First-principles data

Crystal	Symmetry	Functional	Remark	Energy of mixing from TiSi3O8 and TiSn3O8 in the P3m1 structure [meV/atom]
TiSnSi₂O₈	P3m1, No. 156	MACE-MPA-0 (machine-learned potential)	doubtful: the cell and its end members may not have kept one structure	-3.694